First-principles data

WC run on RuGe (No. 191), on the lattice of FeGe finished: DOS within ~0.2 eV of EF = 1.245 states/eV per atom, spin polarisation near the Fermi level = -8.30 %, largest local spin magnetic moment μ_spin = 0.273 μB